Simulation summary

1. Hf-V-Cr compound HfV5Cr2 (space group I4/mmm): DFT-r2SCAN bulk modulus B 186 GPa